DFT results

r²SCAN+rVV10 gives orthorhombic Ba₂SrGa in Cmcm a nearest neighbours (Sr–Ga) of 3.27 Å and a nearest neighbours (Ba–Ga) of 3.45 Å.

r²SCAN predicts that monoclinic La₃Ni₂Ge₄ in C2/m has a nearest neighbours (Ni–Ge) of 2.32 Å, a nearest neighbours (La–Ni) of 3.15 Å and a nearest neighbours (La–Ge) of 3.16 Å.

r²SCAN+rVV10 predicts that trigonal BS in P3̄m1 has a nearest neighbours (B–B) of 1.70 Å and a nearest neighbours (B–S) of 1.95 Å.

r²SCAN gives orthorhombic Bi₂O₂(SeO₄) in Ccce a nearest neighbours (Se–O) of 1.65 Å and a nearest neighbours (Bi–O) of 2.32 Å.